Computed values

We ran r2SCAN+rVV10 on ZrO2 (polar orthorhombic, No. 29) doped with Ge and Ce on 3.12% and 3.12% of the cation sites respectively (fully relaxed, single Zr30GeCeO64 SQS) and found that its mean net Bader charge of Ge is 2.50 e, its mean net Bader charge of Zr is 2.69 e, its mean net Bader charge of Ce is 2.41 e and its mean net Bader charge of O is -1.34 e.